formula & space group & system & method & binding energy of one added H atom [eV] & volume that one added H atom takes up [Å³] & change of the cell's net moment with one H atom added [μB] \\
\hline
InTe$_{5}$ & Cm & H at an interstitial site (H$_\text{i}$) & r2SCAN+rVV10 & -0.23 & 16.7 & 0.00 \\
NiSi$_{64}$ & R$\bar{3}$m & H at an interstitial site (H$_\text{i}$) & r²SCAN & -0.98 & 3.1 & 1 \\